Task: estimate the DFT (r2SCAN) result for cubic Ag1 Hf1 Mg1 Pd1 (space group F-43m, No. 216).
Answer: Hf 5d PDOS at E_F (states/eV/Hf atom) 1.37, Pd 4d PDOS at E_F (states/eV/Pd atom) 0.22 and Ag 4d PDOS at E_F (states/eV/Ag atom) 0.094

Q: What does DFT (r2SCAN) give for tetragonal Ga6 Mn1 Y1 (space group P4/mmm, No. 123)?
A: The Y 4d PDOS at E_F (states/eV/Y atom) is 0.25, the Mn 3d PDOS at E_F (states/eV/Mn atom) is 0.38, the Ga 4s PDOS at E_F (states/eV/Ga atom) is 0.030 and the Ga 4p PDOS at E_F (states/eV/Ga atom) is 0.14.